Calculated properties

HSE06 on r²SCAN geometries predicts that a Zn atom (bonded to 4 O; 2.88 Å from the defect) at an O vacancy (charge +2; the missing O was bonded to 1 In, 1 Ga and 1 Zn; nearest metals In at 2.3 Å, Zn at 2.4 Å, Ga at 2.7 Å, Zn at 2.9 Å and Zn at 3.5 Å) in amorphous InGaZnO4 of low density (4.75 g/cm³) (remark: such values missed their lab check; a learned potential made the glass; includes a lasting rearrangement of the glass; the sign means little, as η is near 1) has a quadrupole coupling C_Q of ⁶⁷Zn of -24.1 MHz.
DFT (LDA) gives wurtzite AlN with Mg on 12.5% of the cation sites and Ge on 12.5% of the cation sites (stress-free, one quasi-random Al36Mg6Ge6N48 cell, single domain) (remark: not checked against measurements) a piezoelectric constant e33 of 1.54 C/m², a piezoelectric constant e31 of -0.63 C/m², a piezoelectric constant e15 of -0.37 C/m² and a piezoelectric constant e31,f of a clamped film of -1.12 C/m².